## PtCuTi (F-43m)
PBEsol results
crystallographic density D_x: 10.69 g/cm3
average nearest-neighbor distance: 2.492 Å
lattice constant a: 5.754 Å
average nearest-neighbor distance at the 4-coordinate Ti site: 2.492 Å

## Bi2Sr2O4BrCl (Amm2, no. 38), -0.75% biaxial strain in the (001) plane
PBE results
computed lowest direct bandgap: 3.393 eV

## ordered NbAs0.5P0.5 (Imm2, no. 44), -1% biaxial strain in the (001) plane
PBE results
lattice constant a: 3.352 Å
b-axis length: 3.399 Å
lattice constant c: 11.72 Å
crystallographic density D_x: 7.259 g/cm3
average nearest-neighbor distance: 2.557 Å
shortest Nb nearest-neighbour distance: 2.534 Å

## L10 FePd (P4/mmm, no. 123), spins ferromagnetic
PBEsol results
cell volume per atom: 13.2 Å3/atom

## RuFeNiSi6 (Imm2)
PBEsol results
cell volume per atom: 13.3 Å3/atom

## Hf2WSiO8 (P3m1, no. 156)
PBE results
computed band gap: 0.00 eV

## GaAl3O6 (Cm), +0.8% uniaxial strain along [001]
SevenNet-l3i5 (machine-learned potential) results
cell volume per atom: 10.1 Å3/atom

## Mg2ZrGeO6 (R3)
PBE results
softest optical mode frequency at q = 0 (negative if unstable): 196.7 cm-1
average high-frequency dielectric constant: 4.054
long-wavelength refractive index n_∞ averaged over polarisation directions: 2.014
optical anisotropy Δn (n_e − n_o): 0.030

## ReMo2TiS8 (P-6m2, no. 187), +1.5% shear strain between [11-20] and [1-100]
rev-vdW-DF2 results
remark: doubtful
density of states within about 0.4 eV of the Fermi energy: 0.302 states/eV per atom

## Al4CuIr (P4/mmm, no. 123)
MS2 results
remark: doubtful: it includes the strain energy of another functional's geometry
ΔH_f: -0.32 eV atom⁻¹

## Sn2Te3S (R-3m)
MACE-MPA-0 (machine-learned potential) results
polycrystalline shear modulus in the Voigt-Reuss-Hill approximation: 7.10 GPa
aggregate Young's modulus Y (VRH): 19.34 GPa
elastic stiffness coefficient c11: 38.08 GPa
elastic stiffness coefficient c12: 20.56 GPa
elastic stiffness coefficient c13: 15.22 GPa
elastic stiffness coefficient c33: 34.58 GPa

## Na3ScAs2 (Cmmm)
PBE results
remark: doubtful
density of states within about 0.2 eV of the Fermi energy: 0.335 states/eV per atom

## CdCa3O4 (Cmmm, no. 65), -0.5% uniaxial strain along [100]
PET-OMAD-S (machine-learned potential) results
softest optical mode frequency at q = 0 (negative if unstable): 107.1 cm-1

## ordered Sc0.5In0.5N (Cm, no. 8)
PBE results
remark: doubtful: it includes the strain energy of another functional's geometry
ΔH_f: -0.75 eV atom⁻¹

## Si3CGe2 (Imm2, no. 44), +1% uniaxial strain along [010]
PW91 results
density of states within about 0.2 eV of the Fermi energy: 0.083 states/eV per atom

## PbSn3Se8 (Cmmm)
PBEsol results
cell volume per atom: 28.2 Å3/atom

## Sn2Si2CGe3 (R3m, no. 160)
PET-MAD-S 1.6 (machine-learned potential) results
ΔH_f: 0.26 eV atom⁻¹

## ZnZrO3 (Pm-3m), at 6 GPa
PET-OMat-S (machine-learned potential) results
cell volume per atom: 13.4 Å3/atom

## Fe2Mn (P-3m1, no. 164), +0.75% biaxial strain in the (0001) plane
WC results
net spin moment: 1.68 μB/atom

## ε-FeSi (P213)
PBEsol results
lattice constant a: 4.402 Å
crystallographic density D_x: 6.536 g/cm3
average nearest-neighbor distance: 2.256 Å
minimum Fe–neighbor distance d_min: 2.256 Å
experimental value: a = 4.49 Å (cubic), density = 6.1 g/cm³

## Al3GaP3As (Pmm2, no. 25)
MACE-MPA-0 (machine-learned potential) results
ΔH_f: -0.54 eV atom⁻¹

## ordered Ga0.4In0.6P (Imm2, no. 44)
MACE-MPA-0 (machine-learned potential) results
elastic-constant Debye temperature T_D: 320.4 K

## Pd5Ta (F-43m, no. 216)
MACE-MPA-0 (machine-learned potential) results
softest optical mode frequency at q = 0 (negative if unstable): -73.71 cm-1

## ZnZrI6 (R3), +1.5% shear strain between [11-20] and [1-100]
PBE+D3(BJ) results
average nearest-neighbor distance: 2.838 Å
shortest Zn nearest-neighbour distance: 2.820 Å
maximum distance from Zn to its first-shell neighbors: 2.870 Å

## gallium(II) sulfide, 2D slab, +1% uniaxial strain in its plane, at right angles to a shortest lattice vector, other dimensions held
RPBE results
VBM depth below vacuum: 6.01 eV

## sinoite (disilicon dinitride oxide), +2% biaxial strain in the (100) plane, other dimensions held
PBEsol results
strain-induced change in total energy: 9.136 meV/atom
mean in-plane stress (negative in compression): 6.420 GPa

## Hg3Ba (Pm-3m, no. 221)
r2SCAN results
cell volume per atom: 31.2 Å3/atom

## AgCuKI3 (Pmm2, no. 25)
PET-MAD-S 1.6 (machine-learned potential) results
cell volume per atom: 33.6 Å3/atom

## osmium (P6_3/mmc, no. 194), at 7.5 GPa
PBEsol results
density of states within about 0.2 eV of the Fermi energy: 0.576 states/eV per atom
average Fermi velocity: 8.144 10⁵ m/s
temperature of fusion (T_fus): 3587 K
experimental value: Os (P63/mmc) at ambient pressure: melting point = 3000 °C, or 3273 K (uncertainty 100 C)

## strontium monosilicide (Cmcm, no. 63)
PBEsol results
density of states within about 0.2 eV of the Fermi energy: 0.390 states/eV per atom
average Fermi velocity: 3.791 10⁵ m/s
ħω_p (directional average): 2.553 eV
mean ρ_0 × λ over crystal directions: 34.11 10⁻¹⁶ Ω m²

## ordered Hf0.5Zr0.5Se2, 2D slab, +2% uniaxial strain along a shortest lattice vector
rVV10 results
VBM depth below vacuum: 5.47 eV

## tungsten trioxide (Pm-3m, no. 221)
PBE+rVV10L results
softest optical mode frequency at q = 0 (negative if unstable): -266.5 cm-1